First-principles data

Crystal & Symmetry & Functional & Remark & Magnetic moment [μB per atom] & lab value \\
\hline
galena (PbS) & No. 225 & r²SCAN & - & 0.00 & - \\
Mg$_3$FeO$_6$ (magnesium iron oxide) & No. 1 & r²SCAN & - & 0.00 & - \\
Ca$_5$Y$_3$Mn$_3$Ti$_5$O$_{24}$ & No. 1 & r²SCAN & - & 0.00 & - \\
LaLuSe$_2$ (lanthanum lutetium selenide) & No. 166 & r²SCAN & - & 0.00 & - \\
MgIn2N2 & R-3m & r²SCAN & - & 0.00 & - \\
BaCa2As2 & P-3m1 & r2SCAN+rVV10 & - & 0.00 & - \\
Li$_2$HfTeO$_6$ & No. 146 & r²SCAN & - & 0.00 & - \\
BaSnS$_3$ (barium tin sulfide) & No. 62 & HSE06+D3 & - & 0.00 & - \\
SbO(PO$_4$) & No. 15 & r²SCAN & - & 0.00 & - \\
La$_2$InSi$_2$ (lanthanum indium silicide) & No. 55 & r²SCAN & - & 0.00 & - \\
Ca3MgFe2(CO3)6 & P-3 & r²SCAN & - & 0.00 & - \\
BaAg$_2$GeTe$_4$ & No. 23 & r2SCAN+rVV10 & - & 0.00 & - \\
Sr$_4$Sn$_3$O$_{10}$ (strontium tin oxide) & No. 64 & r2SCANh & - & 0.00 & - \\
Fe$_{38}$O$_{39}$ (iron oxide) & No. 2 & r2SCAN+U & - & 0.00 & - \\
ZnMn$_2$Ti$_3$(PO$_4$)$_6$ & No. 146 & HSE & - & 0.28 & - \\
C15 CaIr$_2$ & - & r²SCAN & - & 0.15 & - \\
vuorelainenite (MnV$_2$O$_4$) & - & r²SCAN & the magnetic order is undecided & 0.43 & saturation moment per atom 0.293 μB (spinel, 4 K) \\
NaCuS$_2$ (sodium copper sulfide) & No. 14 & r2SCAN+rVV10 & - & 0.00 & - \\
TaNiP (tantalum nickel phosphide) & No. 62 & r²SCAN & - & 0.00 & - \\
SnP2Se6 & R3 & r2SCAN+rVV10 & - & 0.00 & - \\
rutile (TiO$_2$) & - & r2SCAN+U+rVV10 & - & 0.00 & - \\
Cs$_2$Zn$_3$SiP$_4$ & No. 21 & LAK & - & 0.00 & - \\
Co3MnO8 & P63mc & r2SCAN+U & - & 0.00 & - \\
K2NiF4-type Sr$_2$RuO$_4$ & - & r²SCAN & the magnetic order is undecided & 0.29 & - \\
Bi$_2$MgTiO$_6$ (bismuth magnesium titanium oxide) & No. 146 & r²SCAN & - & 0.00 & - \\
chalcopyrite CuInSe2 & I-42d & r2SCAN+rVV10 & - & 0.00 & - \\
Sc$_2$PbS (scandium lead sulfide) & No. 194 & rev-vdW-DF2 & - & 0.00 & - \\
BiSb$_2$Te$_4$ & No. 166 & r2SCAN+rVV10 & - & 0.00 & - \\
Mg5Rh6Sb & Immm & r²SCAN & - & 0.00 & - \\
intermetallic ThAl$_3$ & No. 194 & r²SCAN & - & 0.00 & - \\
NiMnSc2O6 & P21/c & r2SCAN+U & - & 0.50 & - \\
dimorphite (As4S3) & Pnma & r2SCAN+rVV10 & - & 0.00 & - \\